Within DFT (r2SCAN), Bi migration by the vacancy mechanism in Zr (P63/mmc) (on Zr's site, paired with a vacancy of Zr) is found to have a magnetic moment of the bismuth atom in the minimum-energy configuration of 0 μB, a ground-state relaxation volume of -10.4 Å³ and a minimum Bi-Zr distance in the ground state of 3.14 Å.
Within DFT (r2SCAN), Bi diffusing by the vacancy mechanism in nickel monoaluminide (Pm-3m) (starting from Bi_Ni + V_Ni, lowest-energy pair with Bi moved to the Al site) is found to have a Bi magnetic moment at the saddle point of 0 μB, a relaxation volume ΔV_rel at the transition state of 22.3 Å³, a closest Bi-Ni contact in the saddle-point configuration of 2.43 Å and a closest Bi-Al contact in the saddle-point configuration of 2.78 Å.